Calculated properties

At the r2SCAN meta-GGA level, ZrGe (space group Cmcm) shows a shear modulus of 72 GPa and a Young's modulus of 182 GPa.
At the r²SCAN+rVV10 level, NaAsTe2 (space group C2) shows a shear modulus of 10 GPa and a Young's modulus of 27 GPa.
At the DFT (PBEsol) level, GaSiO3 (space group P21) shows a shear modulus of 31 GPa and a Young's modulus of 73 GPa.
At the r2SCAN meta-GGA level, MoTiC$_{2}$ (space group R-3m, no. 166) shows a shear modulus of 219 GPa and a Young's modulus of 531 GPa.